1. Ru(C6H6)(chd) adsorbed on Al-terminated RuAl(100) precovered with 22.3 Ru per nm², 1.61 nm² cell, chd: 1,3-cyclohexadiene: RPBE//rev-vdW-DF2 (remark: the same calculation in rev-vdW-DF2 missed its lab check on clean surfaces; the surface itself rearranges; an adsorbate's ring lies on the surface, and has nearly left its metal; it may split as it lands; the search may have missed a lower arrangement of the layer; it binds differently on the clean surface) shift in adsorption energy vs. the clean surface (positive if weaker) -4.08 eV
2. diffusion of the pair of substitutional As and a vacancy on Si sites along the (113) twin boundary in C54 TiSi2, with a the shortest axis and c the longest: RPBE (remark: not checked against measurements) defect segregation energy, E_seg, from the TiSi2 bulk to the boundary (negative for attraction) -1.70 eV
3. SiCl4* on Si-terminated IrSi(011) (b < a < c) at a preadsorbed Cl coverage of 7.6 nm⁻², 1.57 nm² cell: optB88-vdW//rev-vdW-DF2 (remark: the same calculation in rev-vdW-DF2 missed its lab check on clean surfaces) adsorbate binding energy (negative = attractive) -0.48 eV, shift in adsorption energy vs. the clean surface (positive if weaker) 0.07 eV
4. O vacancy with 2 neighboring O replaced by 2 N, near the a-Al2O3/a-InGa3Zn2O8 interface, 0.3 Å into the amorphous InGa3Zn2O8 from interface 1: HISS (remark: one site in one model; shallow levels aren't counted; involves a charge at which two N have bonded as N2 or its anion; the defect moves or rebonds away from this site; includes a wider rearrangement of the stack) q(E_F = E_VBM), a-InGa3Zn2O8 6 e
5. AlN, complex formed by a hydrogen interstitial and a substitutional hafnium impurity at the aluminum site, charge +1, spin 1/2, about Cs symmetry, nucleus: N with 3 Al at 1.90 to 1.92 Å and 1 Hf at 2.06 Å, 2.19 Å from the atom with the most spin: r²SCAN on HSE06 geometries (remark: this charge is never the stable one; in a test radical the isotropic part was over 25% off the all-electron value) isotropic part of the nitrogen-14 hyperfine tensor 8.09 MHz, dipolar hyperfine coupling T of ¹⁴N (A∥ = A_iso + 2T) 3.06 MHz
6. Si(110) surface with each topmost Si atom bonded to one H atom, etch step (*Si)Si(OH)3 + H2O2(g) → *Si(OH) + Si(OH)4(g) (H2O2 breaking the last Si-Si back bond; once the site has reacted with 2 H2O), 1.25 nm² cell: transition-state theory on rev-vdW-DF2//r²SCAN+rVV10 (remark: r2SCAN+rVV10 missed its lab check on barriers; a lower path may exist) common logarithm of the rate in s⁻¹ per empty site for crossing the barrier from the gas at 1 Torr and 25 °C -8.4, common logarithm of the rate in s⁻¹ per empty site for crossing the barrier from the gas at 1 Torr and 250 °C -4.4, common logarithm of the rate in s⁻¹ per empty site for crossing the barrier from the gas at 1 Torr and 600 °C -2.2, log10(k/s⁻¹) for barrier crossing from the adsorbed state at 25 °C -5.4, log10(k/s⁻¹) for barrier crossing from the adsorbed state at 250 °C 1.8, log10(k/s⁻¹) for barrier crossing from the adsorbed state at 600 °C 5.7
7. Cl loss from WOCl4* to give WOCl3* and Cl* on the Si-terminated (112) facet of tetragonal-phase WSi2 already carrying 12.1 O adatoms per nm², 1.24 nm² cell: rev-vdW-DF2 (remark: this method missed its lab check on clean surfaces' barriers; the surface itself rearranges; the layer rearranges into a higher form than its reference, and a lower one may exist; an adsorbed state may be short-lived; the barrier may be far too high, as the path may not begin at the reactant's lowest pose; may include a further rebuilding of the surface; a lower path, on which other bonds change too, may exist) E_a of the reverse step, with the products adsorbed apart as the reference 0.91 eV
8. decomposition of chemisorbed or physisorbed SiClF2 to surface-bound SiClF and F on Si/Ti-terminated Ti5Si3(0001): optB88-vdW//rev-vdW-DF2 (remark: the same calculation in rev-vdW-DF2 missed its lab check; the program warned about an electronic state; no saddle was found on the path) proposed-path barrier height above the adsorbed initial state 0.48 eV
9. otherwise H-covered Ge(001)-2×1, reaction Si3H8(g) → Si2H5* + SiH3* (dissociative adsorption; Si2H5 goes to the Ge atom and SiH3 to the Sn atom) at neighbouring atoms of two dimers in one row (bare Ge and bare Sn), 2.56 nm² cell: r²SCAN+rVV10 (remark: this method missed its lab check on barriers; a lower path may exist) E_a from the adsorbed state 0.44 eV, energy of the transition state above the separated reactants -0.19 eV, reverse activation energy 1.80 eV, overall energy barrier (largest rise from any state to a later one) 0.44 eV
10. WNi4 [I4/m], (111) top surface, current along [10-1], single crystal with fully diffuse surfaces: r²SCAN + a Boltzmann size-effect model (remark: not checked against measurements; its bulk resistivity comes from a calculation that missed its lab check) line resistivity at 295 K (5 nm CD, aspect ratio 1) 56.3 micro-ohm cm, line resistivity at 295 K (10 nm CD, aspect ratio 1) 42.0 micro-ohm cm, line resistivity at 295 K (20 nm CD, aspect ratio 1) 35.0 micro-ohm cm
11. β-Si3N4 [P63/m, No. 176], substitutional osmium impurity at the silicon site, charge -1, spin 1/2, about Cs symmetry, nucleus: Os with 5 N at 1.89 to 2.46 Å, part of the defect and with the most spin: DD-PBE0 on HSE06 geometries (remark: transition-metal guests' couplings missed their lab check; much of the isotropic part may be the PAW potential's error; the PAW potential made test molecules' isotropic parts too large; the orbital term is left out, and may be large; the isotropic part lacks core polarization) isotropic hyperfine parameter a of ¹⁸⁹Os -171 MHz
12. Rh(CH2CHCH2)(CH2CHCH)* on Rh(100): rev-vdW-DF2 shortest Rh-Rh bond length at the adsorbate/surface interface 2.53 Å, smallest bond length between C of the adsorbate and Rh of the surface 2.03 Å, largest Rh-C bond length inside the adsorbate 2.08 Å, max. C-C bond length (adsorbate) 1.47 Å